Computed values

Formula; Symmetry; Method; Density of states within about 0.2 eV of the Fermi level [states/eV per atom]
InAl3N2Sb2; Cmm2; DFT-HSE06; 0.180